Q: What does DFT (r2SCAN) give for ScHfNb2C4 in R-3m?
A: The net magnetic moment μ is 0.00 μB/atom.

Task: estimate the DFT (r2SCAN) result for YTh3 in No. 12.
Answer: net magnetic moment μ 0.00 μB/atom

Q: What does r2SCAN+rVV10 give for PtAu2Sn4 in R-3m?
A: The net magnetic moment μ is 0.00 μB/atom.

Task: estimate the DFT (r2SCAN) result for Mg5Pd2In4 in No. 14.
Answer: net magnetic moment μ 0.00 μB/atom